Calculated properties

At the r²SCAN level, the (10-10) surface of HfTi2N3 in P63/mmc shows a workfunction of 3.4 eV.

At the LDA level, the (112) face of tetragonal TiAl2Ge in I4/mmm shows a workfunction of 4.5 eV.

According to r²SCAN, the (0001) face of rhombohedral Ti9Pt2C8 in R-3m has a workfunction of 4.2 eV.

According to r²SCAN, the (001) face of tetragonal Ba2Ac5As3S4 in I4/mmm has a workfunction of 1.3 eV.

At the r²SCAN level, the (0001) face of rhombohedral Ta3Cu2C2 in R-3m shows a workfunction of 3.9 eV.

According to r2SCAN+rVV10, the (001) surface of BaYSn2Se in P4/nmm has a workfunction of 1.9 eV.

According to r²SCAN, the (312) face of orthorhombic MnCo5Pt4 in Cmcm has a workfunction of 4.6 eV.

According to r²SCAN, the (120) surface of TaCo5 in Pmmn has a workfunction of 4.6 eV.